First-principles data

transition-state theory on rev-vdW-DF2//r²SCAN+rVV10 run on TiN(111), with a full layer of O in the places of the next N, and H on one O in three, reaction O-H* + MoOF4 → O-MoF4(OH)*, 0.93 nm² cell, gas at 10 Pa (remark: this method missed its lab check on sticking probabilities; crowded by its periodic images; the adsorbed molecule is an ion; the product can fall back, so it assumes a further step that takes 1 s) finished: log10 of the net rate per site in s⁻¹, ignoring competing reactions (150 °C) = -5.1, log10 of the net rate per site in s⁻¹, ignoring competing reactions (250 °C) = -4.7, log10 of the net rate per site in s⁻¹, ignoring competing reactions (350 °C) = -6.0, log10 of the net rate per site in s⁻¹, ignoring competing reactions (450 °C) = -7.0
DFT-LDA run on P21/c-phase HfO₂ with 3.12% of the cation sites taken by Y and 1.56% of the anion sites taken by F, zero stress, one Hf₃₁YO₆₃F special quasirandom structure (SQS) (remark: not checked against measurements) finished: theoretical band gap (counting any defect levels) = 3.97 eV
r²SCAN+rVV10//rev-vdW-DF2 run on the reaction CH2CO* + O* → CHCO* + OH* on Co(0001) (remark: not checked against measurements) finished: reaction energy (each species adsorbed separately) = -0.49 eV
RPBE on r²SCAN geometries run on additional tantalum atom in the amorphous Ti₄₂C₁₇N₄₁ matrix, initial guess: largest voids, structure relaxed, mean across sites (remark: the same calculation in r2SCAN missed its lab check; a learned potential made the glass; some hops don't start from their lowest state; single hops understate the barrier to diffusion) finished: barrier of the easiest single hop = 1.10 eV, solution energy at the easiest hop's saddle (against bulk Ta) = 1.02 eV
DFT-LDA run on vacancy-compensated Al-doped Pca2₁ HfO₂, Al on 6.25% of cation sites and vacancies on 1.56% of O sites, lattice-matched to the polar phase's (001) plane under -2% biaxial strain, own minimum-energy orientation, cation disorder from a single Hf₃₀Al₂O₆₃ SQS (remark: not checked against measurements) finished: shortest edge of the pseudocubic cell = 4.859 Å, middle edge of the pseudocubic cell = 5.063 Å, longest edge of the pseudocubic cell = 5.183 Å
DD-PBE0 on r²SCAN geometries run on additional indium atom in the amorphous Si₂N₂O matrix, charge q = +3, EF − E_VBM = Eg/2, mean of the per-cell minimum-energy sites (remark: not checked against measurements; a learned potential made the glass; the guest binds to a flaw of the glass in some cells) finished: solution energy (against a free In atom) = 2.74 eV
r2SCAN meta-GGA run on InGaZnO₄ in the amorphous phase, Ga atom (bonded to 4 O; 2.94 Å from the defect) at interstitial H (charge +1; as a hydroxyl; nearest metals Ga at 2.3 Å, In at 2.6 Å, Ga at 2.6 Å, Zn at 2.7 Å and Ga at 2.9 Å) (remark: not checked against measurements; a learned potential made the glass; without the cell's charged background, about 0.2 eV higher per unit of positive charge; with the core hole its sign may differ) finished: initial-state Ga 1s binding-energy shift (relative to its element's mean in the defect-free film) = 0.04 eV, initial-state Ga 1s binding-energy shift (relative to the same atom without the defect) = 0.10 eV
r2SCAN meta-GGA run on La₄B₄Cl₅ in C2/m, monoclinic, r2SCAN-relaxed structure, b < c < a finished: mean Fermi velocity = 7.26 ×10⁵ m/s
r2SCAN meta-GGA run on GaSb (gallium antimonide) in F4̄3m, cubic, Ga-site Al at the (111) ISF, charge state 0 (remark: not checked against measurements) finished: segregation energy (on the site nearest the fault plane, negative if bound) = -0.013 eV, change in the fault energy per 1% of sites (estimated for a dilute random solution) = -0.2 mJ/m²
r2SCAN meta-GGA run on β-silicon nitride, Se_N, at the N site with 3 Si neighbors (average distance 1.74 Å), spin moment 0 μB in the +1 charge state and 1 μB in the 0 charge state, with the 0 charge state in a metastable structure (remark: one charge is never the lowest (negative U); from an extrapolated curve; such barriers missed their lab check, and real ones can be far lower) finished: classical capture barrier from the configuration-coordinate curves (electron capture at charge +1) = 0.00 eV, Marcus capture barrier (electron capture at charge +1) = 0.02 eV, Marcus capture barrier (hole capture at charge 0) = 0.96 eV
r²SCAN+rVV10//rev-vdW-DF2 run on Langmuir–Hinshelwood step H₂* + I* → HI* + H* on Si-terminated TaSi₂(101̄2) (remark: the same calculation in rev-vdW-DF2 missed its lab check; the surface itself rearranges) finished: activation barrier from the separately adsorbed reactants = 1.34 eV
ωB97X-D3(BJ) run on gaseous Ga(OH), name: hydroxogallium finished: Hirshfeld charge on the Ga atom = 0.28 e, Hirshfeld charge on the hydroxo ligand = -0.29 e
r²SCAN+rVV10 run on Li and B co-doped wurtzite ZnO (4.17% and 4.17% of cation sites, respectively), zero stress, one Zn₄₄Li₂B₂O₄₈ special quasirandom structure (SQS) finished: density = 5.628 g/cm³, effective polar phonon frequency (perpendicular to c) = 406 cm-1, effective polar phonon frequency (along c) = 393 cm-1
optB88-vdW//rev-vdW-DF2 run on reaction Ir(C2H4)2Cp(g) + 37/4 O2(g) → Ir(s) + C2H4(g) + 7 CO2(g) + 9/2 H2O(g) (remark: this method missed its lab check, putting depositions too far uphill) finished: electronic reaction energy = -39.45 eV, reaction free energy with each gas at 1 bar (200 °C) = -40.59 eV, reaction free energy with each gas at 1 bar (300 °C) = -40.87 eV, reaction free energy with each gas at 1 bar (400 °C) = -41.15 eV
rev-vdW-DF2 run on CCCCC adsorbed on Al/Co-terminated CoAl(110) (remark: this method missed its lab check) finished: formation energy (against CH4(g) and H2(g)) = 8.32 eV
PBEsol on HSE06 geometries run on rutile SnO2 in P42/mnm, F on O's site next to a vacancy of Sn, charge -2, spin 1/2, about C1 symmetry, nucleus: Sn with 6 O at 2.03 to 2.07 Å, 3.95 Å from the atom with the most spin finished: net spin on the atom (in its Voronoi cell) = 0.000 electrons
r²SCAN+rVV10 run on short-circuited Pt(001)/BaTiO₃(001)/Pt(001) capacitor with a tetragonal P4mm film, 25 cation planes thick, ending in TiO2, fcc Pt strained to fit the film, abrupt single-domain model (remark: not checked against measurements; carriers spilled into the film in r2SCAN+rVV10, so barriers and fields reflect a pinned band edge, not the interface) finished: out-of-plane electric field in the film (negative if it opposes the polarization) = -1.2 MV/cm
RPBE//rev-vdW-DF2 run on PtSi (platinum silicide) in Pnma, orthorhombic, (110) surface, outer planes as cut: Pt2/Si/Si/Pt at depths of 0.0/0.6/1.0/1.5 Å, axes: 5.7 × 3.6 × 6.0 Å (remark: not checked against measurements) finished: work function = 4.76 eV; vs experiment: PtSi (Pnma): work function = 4.97 eV
r2SCAN meta-GGA run on interstitial O in amorphous In-Ga-Zn oxide (In:Ga:Zn = 1:1:2), at a site where it rests at charge 0 as a peroxide ion, with O bonded to Ga at 1.93 Å, In at 2.19 Å, and O bonded to In at 2.07 Å, Zn at 2.20 Å (remark: a learned potential made the glass; not checked against measurements, and a related check on crystals missed; one site in one model) finished: transition level above valence band (0/-2) = 0.60 eV
harmonic transition-state theory on optB88-vdW//rev-vdW-DF2 run on Langmuir–Hinshelwood step MoF₆* + SiH₃* → MoF₅* + SiH₃F* on Mo(110) (remark: the same calculation in rev-vdW-DF2 missed its lab check on barriers; only an estimate, as no saddle converged) finished: log10 of the backward rate constant in s⁻¹ (300 °C, per site at unit coverages) = -13.7
rev-vdW-DF2 run on the reaction Rh(acac)3* → Rh(CH3C(O)CHC(CH2)O)(acac)2* + H* on Rh(111) precovered with 0.6 acac per nm², 1.57 nm² cell, acac: acetylacetonate (remark: this method missed its lab check on clean surfaces' barriers) finished: activation barrier from the adsorbed reactant = 0.37 eV, energy of the transition state less that on the clean surface, both relative to the gas = -0.07 eV
r²SCAN+rVV10 run on clean InP (110), reaction Mg(C5H5)2(g) → MgC5H5* + C5H5* (dissociative adsorption; MgC5H5 goes to the In atom and C5H5 to the P atom) at two top atoms that surface each other across a trough (bare In and bare P), in-plane supercell area 1.47 nm² (remark: not checked against measurements) finished: adsorption energy before reaction (negative if bound) = -1.10 eV, reaction energy (from the separated reactants to the product) = 0.11 eV
r²SCAN + T-matrix and Boltzmann transport run on bixbyite indium oxide in Ia3̄, cubic, C_O, q = -1, 1 unpaired spin, defect density 1e20 cm⁻³, RTA at 300 K without phonon-carrier scattering (remark: this method missed its lab check on dopants that give free carriers; the defect's scattering is probably a little low; leaves out scattering by the defect's spin or reorientation; the change in the bonds probably reaches beyond the atoms calculated) finished: phonon frequency (below which 50% of the heat is carried) = 1.5 THz, phonon mean free path (below which 50% of the heat is carried) = 130 nm
rev-vdW-DF2 run on *SiH₂F → *SiH₂ + *F on the Si/Ti-terminated Ti₅Si₃(0001) facet (remark: not checked against measurements; the program warned about an electronic state) finished: reaction energy (each species adsorbed separately) = -0.76 eV